Calculated properties

| Formula | Symmetry | Case | Functional | Remark | Defect formation energy [eV] |
|---|---|---|---|---|---|
| CuORb | I4/mmm | neutral vacancy on the Rb sublattice (V(Rb)), Rb-rich | r2SCAN | - | 2.41 |
| Mg2NdPd9 | P4/mmm | neutral vacancy on the Pd sublattice (V(Pd)), Pd-rich chemical potential, lattice site 1c, frac. coords. [0.5, 0.5, 0] | r2SCAN | - | 1.02 |
| GeHfTe4 | Cmc21 | neutral vacancy on the Hf sublattice (V(Hf)), Hf-rich | r2SCAN+rVV10 | ends as Te on Hf's site beside a vacancy of Te | 4.30 |
| Ag2AlBS4 | I-4 | neutral vacancy on the Ag sublattice (V(Ag)), Ag-rich chemical potential, lattice site 2c, frac. coords. [0, 0.5, 0.25] | r2SCAN | - | 0.91 |
| NbPtSi | Pnma | neutral Pt vacancy, Pt-rich | r2SCAN | - | 1.99 |
| Bi2Ir | P21/c | neutral vacancy on the Ir sublattice (V(Ir)), Ir-rich | r2SCAN+rVV10 | - | 1.31 |
| rhombohedral trinickel carbide | - | neutral vacancy on the Ni sublattice (V(Ni)), Ni-rich | r2SCAN | - | 1.49 |
| B7WY3 | Cmcm | neutral vacancy on the Y sublattice (V(Y)), Y-rich chemical potential, lattice site 4c, frac. coords. [0, 0.24, 0.25] | r2SCAN | - | 4.81 |